First-principles data

[PET-OMAD-S (machine-learned potential)] Ru2AlSi in P4/mmm, no. 123 (remark: without LO-TO splitting): highest Γ-point phonon frequency = 388 cm⁻¹
[GGA-PBEsol] ordered Mg0.25Cd0.75S0.25Te0.75 in P3m1, no. 156 (remark: without LO-TO splitting): highest Γ-point phonon frequency = 273 cm⁻¹